Calculated properties

formula & symmetry & case & method & remark & result \\
\hline
monoclinic SnLa2SrO6(001) surface & P2_1/c, #14 & thickness t = 6.0 Å & DFT-PBEsol & - & ionization potential 5.36 eV \\
tetragonal Sn3GaZn4Sr2 & P-4m2, #115 & indium at the tin position (4-fold site), 1 in every 12 substituted & hybrid DFT (HSE06) & - & density of states within about 0.4 eV of the Fermi level 0.221 states/eV per atom \\
monoclinic Sc3PTe(010) surface & P2_1/m, #11 & thickness t = 3.9 Å & r2SCAN+SOC & - & work function 3.28 eV \\
Y2Pt9Ag & P4/mmm & neutral Y-on-Pt antisite (site 4 of 4), 24-atom cell & DFT-PBEsol & - & mean outward shift of the defect site's first shell of neighbours 0.050 Å; largest shift of a host atom 0.170 Å \\
tetragonal Hf3Mg5(110) surface & P4/mmm, #123 & thickness t = 4.4 Å & DFT (r2SCAN) & - & density of states within about 0.2 eV of the Fermi level 0.828 states/eV per atom \\
monoclinic ordered W0.5Mo0.5S0.5Se1.5 & P2/m, #10 & free-standing 2D crystal, 1-layer-thick film & r2SCAN+rVV10 & doubtful & electron affinity 3.72 eV \\
trigonal V8Ta3Ti & P3m1, #156 & neutral vanadium monovacancy (site 1 of 4), 36-atom supercell, referenced to the pure elements & DFT (r2SCAN) & - & formation energy 2.60 eV \\
monoclinic Ga3PAs2 & Pm, #6 & - & B3LYP & - & calculated band gap 1.98 eV \\
rhombohedral GaCr3Mn2S8 & R-3m, #166 & neutral chromium-on-manganese antisite defect, supercell of 28 atoms & PBEsol+DMFT & - & largest lasting moment of a d shell in the paramagnet 4.634 μB; largest instantaneous moment of a d shell 4.676 μB \\
In6As5Sb & P-1 & - & rMS-RPBEl & - & density of states within about 0.4 eV of the Fermi level 0.460 states/eV per atom \\
triclinic Sb6S2Se4Te3 & P1, #1 & neutral sulfur monovacancy (site 1 of 2), supercell of 30 atoms & r2SCAN0 & - & calculated widest gap near the Fermi level 1.071 eV; calculated gap between filled and empty levels 1.071 eV \\
cubic Rh6Mn2B(111) surface & Fm-3m, #225 & thickness t = 13.4 Å & r2SCAN+rVV10 & - & magnetic moment 1.06 μB/atom \\
TaPt3 & Pmmn & - & OFR2 & - & calculated band gap 0.00 eV \\
Zr4C2SbS & P-6m2 & Hf substituting for Zr (site 1 of 2), 1 in 16 & DFT (r2SCAN) & - & density of states within about 0.4 eV of the Fermi level 0.365 states/eV per atom \\
tetragonal PtTa(110) surface & P4/nmm, #129 & thickness t = 11.8 Å & EAM (force field) & - & surface energy 1.98 J/m2 \\
rhombohedral Zn5HgTe6 & R3, #146 & neutral tellurium monovacancy (site 1 of 4), supercell of 24 atoms & DFT (r2SCAN) & - & calculated widest gap near the Fermi level 1.574 eV; calculated gap between filled and empty levels 1.574 eV \\
rhombohedral Sn6GaIn8 & R-3, #148 & - & DFT (LDA) & doubtful: it includes the strain energy of another functional's geometry & formation energy 0.05 eV/atom \\
Heusler InNi2Zr(110) surface & Fm-3m, #225 & thickness t = 6.6 Å & vdW-DF-C09 & - & work function 3.79 eV \\
monoclinic AlNbO4 & C2/m & Ta substituting for Al, 1 in 6 & vdW-DF-C09 & doubtful: it includes the strain energy of another functional's geometry & substitution energy 2.35 eV \\
Ag4RuY5 & - & film with its surfaces parallel to the (101) planes, thickness t ≈ 10 Å (ordered-cell indices), Au substitution at the outermost Ag sites & DFT (r2SCAN) & - & work function 3.45 eV \\
juangodoyite CuNa2C2O6 & P2_1/c, #14 & mercury at the sodium position, 1 in every 8 substituted & DFT-PBEsol & doubtful: the moment doesn't fit the electron count, so bands are partly filled on this k-mesh & net spin moment of the cell 1.546 μB; largest spin moment on one atom 0.535 μB \\
tetragonal SnAg2Au & P4/mmm, #123 & neutral silver-on-gold antisite defect, supercell of 32 atoms & DFT (r2SCAN) & - & mean outward shift of the defect site's first shell of neighbours -0.004 Å; largest shift of a host atom 0.040 Å \\
orthorhombic VTi2Si2Ge(010) surface & Cmmm, #65 & thickness t = 10.7 Å & DFT (r2SCAN) & - & surface energy 1.08 J/m2 \\
tetragonal Ga2ZnCuLa(100) surface & I-4m2, #119 & thickness t = 8.5 Å & hybrid DFT (HSE06) & - & density of states within about 0.2 eV of the Fermi level 0.474 states/eV per atom \\
ScTiO & P4/nmm & (110) surface, 8.9 Å film & DFT (LDA) & doubtful: it includes the strain energy of another functional's geometry & surface energy 1.79 J/m2 \\
CuBiHfS4 & Imma & Zr substituting for Hf, 1 in 4 & AM05 & doubtful: it includes the strain energy of another functional's geometry & substitution energy 0.00 eV \\
cubic Zn3Ni2Ge & Fd-3m, #227 & iron at the nickel position, 1 in every 8 substituted & DFT-PBEsol & - & density of states within about 0.4 eV of the Fermi level 0.388 states/eV per atom; spin polarisation near the Fermi level -8.71 %; largest spin moment on one atom 1.222 μB \\
orthorhombic AlIn6Mg5 & Immm, #71 & neutral magnesium-on-indium antisite defect (next to 1 Al, 4 In and 7 Mg), 36-atom supercell, referenced to the pure elements & MACE-MPA-0 (machine-learned potential) & - & formation energy 0.02 eV \\
orthorhombic ordered Hf0.5Ti0.5WO4 & Immm, #71 & - & BLYP & - & density of states within about 0.4 eV of the Fermi level 0.351 states/eV per atom \\
orthorhombic RuNb3 & Immm, #71 & - & DFT-PBEsol & - & formation energy -0.19 eV/atom \\
triclinic Ni4Sr4SbAs3N2 & P1, #1 & - & DFT (r2SCAN) & - & formation energy -0.74 eV/atom \\
hexagonal AlTaTi & P6_3/mmc, #194 & - & EAM (force field) & - & elastic constant C44 12.13 GPa; Poisson's ratio (Hill average) 0.391; longitudinal speed of sound in a polycrystal 4.369 km/s; transverse speed of sound in a polycrystal 1.848 km/s; elastic Debye temperature 236.4 K \\